DFT results

We ran r2SCAN+rVV10 on a shorted capacitor of polar (Pca21) Hf0.5Zr0.5O2 (111) between N-ended VN(111) electrodes (6 cation planes thick, ordered alloy, rock-salt VN strained to fit the film, abrupt single-domain model, polarization counted from cubic fluorite, at the interface that the polarization points away from) (remark: not checked against measurements; the electrode is strained by up to 6.9%; an electrode reconstructed) and found that its interfacial O–V contact density (O in the film, V in the electrode) is 4.4 per nm², its closest O(film)···V(electrode) contact is 1.93 Å, its average length of interfacial contacts between O atoms of the film and V atoms of the electrode is 1.96 Å, its interfacial Hf–V contact density (Hf in the film, V in the electrode) is 4.4 per nm², its closest Hf(film)···V(electrode) contact is 2.98 Å and its average length of interfacial contacts between Hf atoms of the film and V atoms of the electrode is 3.34 Å.